{"formula": "Nb3Ru2Mo2", "sg": "R-3m", "xc": "PBEsol", "ρ(300 K) [μΩ-cm]": 38}
{"formula": "CoCuAl2", "sg": "Cmme", "xc": "r2SCAN", "remark": "doubtful", "ρ(300 K) [μΩ-cm]": 17}
{"formula": "Ta2NbMoP4", "sg": "P3m1", "xc": "r2SCAN", "ρ(300 K) [μΩ-cm]": 30}
{"formula": "LaZn4In", "sg": "Cmmm", "case": "constrained to the LaCu4In lattice", "xc": "PBEsol", "ρ(300 K) [μΩ-cm]": 15}
{"formula": "TaTiW6", "sg": "P4/mmm", "xc": "PBEsol", "ρ(300 K) [μΩ-cm]": 5}
{"formula": "Ir2GeSb", "sg": "Pmc21", "xc": "r2SCAN", "ρ(300 K) [μΩ-cm]": 20}
{"formula": "W2NiPt", "sg": "Pmmm", "xc": "PBEsol", "ρ(300 K) [μΩ-cm]": 18}
{"formula": "Nb5MoCN5", "sg": "P3m1", "xc": "r2SCAN", "remark": "doubtful", "ρ(300 K) [μΩ-cm]": 37}
{"formula": "ordered Ta2Ga0.5Al0.5C", "sg": "P-6m2", "xc": "PBEsol", "ρ(300 K) [μΩ-cm]": 16}
{"formula": "WMoRu5Cu", "sg": "Amm2", "case": "constrained to the WMoRu5Ag lattice", "xc": "PBEsol", "ρ(300 K) [μΩ-cm]": 34}
{"formula": "W6AlSi", "sg": "Pm-3", "xc": "r2SCAN", "ρ(300 K) [μΩ-cm]": 20}
{"formula": "PdPtNi2Ge2", "sg": "P4mm", "xc": "r2SCAN", "ρ(300 K) [μΩ-cm]": 14}
{"formula": "Sc2RhZn", "sg": "P4/mmm", "xc": "r2SCAN", "ρ(300 K) [μΩ-cm]": 16}
{"formula": "Ti2CSi", "sg": "Pmc21", "xc": "r2SCAN", "remark": "doubtful", "ρ(300 K) [μΩ-cm]": 31}
{"formula": "Mg4IrPdGe2", "sg": "P-6m2", "xc": "PBEsol", "ρ(300 K) [μΩ-cm]": 11}
{"formula": "Pd2GaAl2", "sg": "P-3m1", "xc": "r2SCAN", "ρ(300 K) [μΩ-cm]": 8}